{"compound": "AgHg2GaSe4", "space_group": "Ama2", "method": "PET-OMat-S (machine-learned potential)", "formation energy from the elements [eV atom⁻¹]": -0.31}
{"compound": "tetragonal Ba2GaPdRh", "space_group": "P4/nmm", "method": "PET-MAD-S 1.6 (machine-learned potential)", "formation energy from the elements [eV atom⁻¹]": -0.60}